* SrPtCuSb2 in P4/nmm: r2SCAN platinum 5d occupation number per atom 9.1, occupied Pt 5d band center relative to the Fermi level -3.83 eV, copper 3d occupation number per atom 9.8, occupied Cu 3d band center relative to the Fermi level -2.99 eV, antimony 5s occupation number per atom 1.7, occupied Sb 5s band center relative to the Fermi level -9.76 eV
* Sr3CaPa2P6 in C2/m: r²SCAN+rVV10 protactinium 6d occupation number per atom 3.0, protactinium 5f occupation number per atom 1.6, centroid of the occupied Pa 5f PDOS (E_VBM = 0) -0.54 eV, phosphorus 3p occupation number per atom 4.2, centroid of the occupied P 3p PDOS (E_VBM = 0) -1.13 eV
* Ba4Lu6O13 in No. 45: r2SCAN barium 5p occupation number per atom 5.9, centroid of the occupied Ba 5p PDOS (E_VBM = 0) -11.67 eV, lutetium 5d occupation number per atom 1.3, centroid of the occupied Lu 5d PDOS (E_VBM = 0) -3.15 eV, lutetium 4f occupation number per atom 14, centroid of the occupied Lu 4f PDOS (E_VBM = 0) -2.65 eV
* ScPd9Bi2 in No. 123: r2SCAN bismuth 6p occupation number per atom 3.0, occupied Bi 6p band center relative to the Fermi level -4.77 eV
* Er2Fe17C3 in No. 166: r2SCAN erbium 5d occupation number per atom 2.3, occupied Er 5d band center relative to the Fermi level -2.85 eV, iron 3d occupation number per atom 6.7, occupied Fe 3d band center relative to the Fermi level -2.64 eV, carbon 2p occupation number per atom 3.5, occupied C 2p band center relative to the Fermi level -4.58 eV
* SrMg14VO16 in No. 47: r²SCAN+U vanadium 3d occupation number per atom 3.6, centroid of the occupied V 3d PDOS (E_VBM = 0) -1.22 eV, oxygen 2p occupation number per atom 5.5, centroid of the occupied O 2p PDOS (E_VBM = 0) -5.17 eV
* HfMnFeAl in No. 216: r2SCAN hafnium 5d occupation number per atom 3.4, occupied Hf 5d band center relative to the Fermi level -2.36 eV, manganese 3d occupation number per atom 5.6, occupied Mn 3d band center relative to the Fermi level -2.96 eV, iron 3d occupation number per atom 6.9, occupied Fe 3d band center relative to the Fermi level -1.92 eV
* MgFe2B4 in Immm: r2SCAN iron 3d occupation number per atom 6.7, occupied Fe 3d band center relative to the Fermi level -3.13 eV, boron 2p occupation number per atom 2.8, occupied B 2p band center relative to the Fermi level -4.98 eV
* Hf2ZrZn in No. 10: r2SCAN hafnium 5d occupation number per atom 3.1, occupied Hf 5d band center relative to the Fermi level -1.80 eV, zirconium 4d occupation number per atom 3.4, occupied Zr 4d band center relative to the Fermi level -1.63 eV, zinc 3d occupation number per atom 9.9, occupied Zn 3d band center relative to the Fermi level -7.33 eV
* Ba2Ni2Cu in No. 166: r²SCAN+rVV10 barium 5p occupation number per atom 6.0, occupied Ba 5p band center relative to the Fermi level -14.33 eV, nickel 3d occupation number per atom 9.0, occupied Ni 3d band center relative to the Fermi level -1.76 eV, copper 3d occupation number per atom 9.8, occupied Cu 3d band center relative to the Fermi level -3.13 eV
* Ag3OsI2F6 in C2/m: r2SCAN silver 4d occupation number per atom 9.9, centroid of the occupied Ag 4d PDOS (E_VBM = 0) -2.46 eV, osmium 5d occupation number per atom 5.0, centroid of the occupied Os 5d PDOS (E_VBM = 0) -5.26 eV, iodine 5p occupation number per atom 5.3, centroid of the occupied I 5p PDOS (E_VBM = 0) -2.23 eV
* La5Si3O13 in P63/m: r2SCAN lanthanum 5d occupation number per atom 1.1, centroid of the occupied La 5d PDOS (E_VBM = 0) -7.36 eV, lanthanum 4f occupation number per atom 0.2, centroid of the occupied La 4f PDOS (E_VBM = 0) -5.01 eV, silicon 3p occupation number per atom 0.9, centroid of the occupied Si 3p PDOS (E_VBM = 0) -8.94 eV
* WSe4Cl in No. 2: r²SCAN+rVV10 tungsten 5d occupation number per atom 4.9, selenium 4p occupation number per atom 4.0, centroid of the occupied Se 4p PDOS (E_VBM = 0) -3.28 eV, chlorine 3p occupation number per atom 5.5, centroid of the occupied Cl 3p PDOS (E_VBM = 0) -2.01 eV
* C14H20CoSi2 in P21: r²SCAN+rVV10 hydrogen 1s occupation number per atom 0.6, centroid of the occupied H 1s PDOS (E_VBM = 0) -7.17 eV
* SrNiCuGe2 in No. 119: r2SCAN nickel 3d occupation number per atom 8.9, occupied Ni 3d band center relative to the Fermi level -1.78 eV, copper 3d occupation number per atom 9.7, occupied Cu 3d band center relative to the Fermi level -3.48 eV, germanium 4s occupation number per atom 1.6, occupied Ge 4s band center relative to the Fermi level -8.76 eV
* PbCo(SeO3)2 in Pna21: r²SCAN+U lead 6s occupation number per atom 1.9, centroid of the occupied Pb 6s PDOS (E_VBM = 0) -5.88 eV, lead 6p occupation number per atom 0.9, centroid of the occupied Pb 6p PDOS (E_VBM = 0) -3.65 eV, cobalt 3d occupation number per atom 7.2, centroid of the occupied Co 3d PDOS (E_VBM = 0) -2.40 eV
* Y2Pd2Pb in No. 127: r2SCAN yttrium 4d occupation number per atom 1.9, occupied Y 4d band center relative to the Fermi level -2.50 eV, palladium 4d occupation number per atom 9.3, occupied Pd 4d band center relative to the Fermi level -3.42 eV, lead 6s occupation number per atom 1.5, occupied Pb 6s band center relative to the Fermi level -8.95 eV
* LiBiBO3 in P-1: r2SCAN bismuth 6s occupation number per atom 1.8, centroid of the occupied Bi 6s PDOS (E_VBM = 0) -10.08 eV, bismuth 6p occupation number per atom 1.9, centroid of the occupied Bi 6p PDOS (E_VBM = 0) -3.14 eV, boron 2p occupation number per atom 1.0, centroid of the occupied B 2p PDOS (E_VBM = 0) -5.78 eV
* YFe2Si2B in P4/mmm: r2SCAN boron 2p occupation number per atom 2.5, occupied B 2p band center relative to the Fermi level -4.21 eV
* UHBr6 in No. 2: r²SCAN+rVV10 uranium 6d occupation number per atom 2.5, uranium 5f occupation number per atom 2.8, centroid of the occupied U 5f PDOS (E_VBM = 0) -0.83 eV, hydrogen 1s occupation number per atom 0.6, centroid of the occupied H 1s PDOS (E_VBM = 0) -5.66 eV, bromine 4p occupation number per atom 5.1
* Bi3Ni18AsS16 in No. 139: r2SCAN arsenic 4s occupation number per atom 1.7, occupied As 4s band center relative to the Fermi level -12.33 eV, arsenic 4p occupation number per atom 3.7, occupied As 4p band center relative to the Fermi level -4.92 eV, sulfur 3p occupation number per atom 4.6, occupied S 3p band center relative to the Fermi level -5.25 eV
* Fr2CdZn3F12 in No. 166: r2SCAN cadmium 4d occupation number per atom 9.9, occupied Cd 4d band center relative to the Fermi level -5.24 eV, zinc 3d occupation number per atom 9.7, occupied Zn 3d band center relative to the Fermi level -4.12 eV, fluorine 2p occupation number per atom 5.7, occupied F 2p band center relative to the Fermi level -2.21 eV
* Zr2CrB6 in No. 191: r2SCAN zirconium 4d occupation number per atom 3.0, occupied Zr 4d band center relative to the Fermi level -3.74 eV, chromium 3d occupation number per atom 4.9, occupied Cr 3d band center relative to the Fermi level -2.43 eV, boron 2p occupation number per atom 2.5, occupied B 2p band center relative to the Fermi level -4.87 eV
* FeW3(PO4)6 in No. 1: r²SCAN+U oxygen 2p occupation number per atom 5.0, centroid of the occupied O 2p PDOS (E_VBM = 0) -4.77 eV
* Fe3Cr2Ti(PO4)6 in No. 1: r²SCAN+U phosphorus 3p occupation number per atom 1.0, centroid of the occupied P 3p PDOS (E_VBM = 0) -7.61 eV, oxygen 2p occupation number per atom 5.1, centroid of the occupied O 2p PDOS (E_VBM = 0) -5.38 eV
* RhAuBi6 in No. 148: r²SCAN+rVV10 rhodium 4d occupation number per atom 8.5, occupied Rh 4d band center relative to the Fermi level -2.48 eV, gold 5d occupation number per atom 9.6, occupied Au 5d band center relative to the Fermi level -4.91 eV, bismuth 6s occupation number per atom 1.9, occupied Bi 6s band center relative to the Fermi level -10.91 eV
* CaFe2O2(AsO4)2 in C2/m: r²SCAN+U oxygen 2p occupation number per atom 5.0, centroid of the occupied O 2p PDOS (E_VBM = 0) -2.69 eV
* HfRh3Si2 in C2/m: r2SCAN hafnium 5d occupation number per atom 2.8, occupied Hf 5d band center relative to the Fermi level -2.73 eV, rhodium 4d occupation number per atom 8.4, occupied Rh 4d band center relative to the Fermi level -3.18 eV, silicon 3p occupation number per atom 2.8, occupied Si 3p band center relative to the Fermi level -4.20 eV
* Rb-struvite (RbMgPO4·6H2O): r²SCAN+rVV10 oxygen 2p occupation number per atom 5.1, centroid of the occupied O 2p PDOS (E_VBM = 0) -3.01 eV
* Na2La2Ti3O10 in I4/mmm: r2SCAN lanthanum 5d occupation number per atom 1.1, centroid of the occupied La 5d PDOS (E_VBM = 0) -2.66 eV, lanthanum 4f occupation number per atom 0.2, centroid of the occupied La 4f PDOS (E_VBM = 0) -1.61 eV, titanium 3d occupation number per atom 2.0, centroid of the occupied Ti 3d PDOS (E_VBM = 0) -2.93 eV
* ZrRu2RhB in No. 123: r2SCAN boron 2p occupation number per atom 2.4, occupied B 2p band center relative to the Fermi level -4.65 eV
* Ba2NiBr6 in No. 14: r²SCAN+U+rVV10 barium 5p occupation number per atom 6.0, centroid of the occupied Ba 5p PDOS (E_VBM = 0) -11.43 eV, nickel 3d occupation number per atom 8.3, centroid of the occupied Ni 3d PDOS (E_VBM = 0) -3.24 eV, bromine 4p occupation number per atom 5.7, centroid of the occupied Br 4p PDOS (E_VBM = 0) -1.48 eV